Calculations on TiNi4S4 (space group I-42m) with SevenNet-l3i5 (machine-learned potential) yield a K0 of 88 GPa.
With r²SCAN, we obtain for SrAu3Al2 (space group P6/mmm) a K0 of 91 GPa.